Simulation summary

- rhombohedral BaCa2Ga2Al2 [R-3m, no. 166]: r2SCAN ΔE_f -0.39 eV atom⁻¹
- orthorhombic LaMgNi2 [Pnma, no. 62]: r2SCAN ΔE_f -0.20 eV atom⁻¹
- orthorhombic Sr6Zn5Al [Cmmm, no. 65]: r2SCAN ΔE_f -0.16 eV atom⁻¹
- MnFe3 [P4/mmm]: r2SCAN ΔE_f 0.08 eV atom⁻¹
- monoclinic C22H10Cl2F2O4 [P2_1/c, no. 14]: r2SCAN+rVV10 ΔE_f -0.27 eV atom⁻¹
- U3Pt3Sb4 [I-43d]: r2SCAN ΔE_f -0.88 eV atom⁻¹
- tetragonal CaCu2GeSi [I4mm, no. 107]: r2SCAN ΔE_f -0.42 eV atom⁻¹
- tetragonal Mn3FeRh12 [P4/mmm, no. 123]: r2SCAN ΔE_f -0.19 eV atom⁻¹